Within r2SCAN+rVV10, C8H12O2 in P-1 is found to have an electron effective mass of 7.20 m_e. AmAtF in P4/nmm was studied in r2SCAN+rVV10, where its electron effective mass equals 0.23 m_e. Within r²SCAN, HgBiKF6 in #163 is found to have an electron effective mass of 6.20 m_e. Within r²SCAN, AmI2·2H2O in C2/c is found to have an electron effective mass of 0.28 m_e.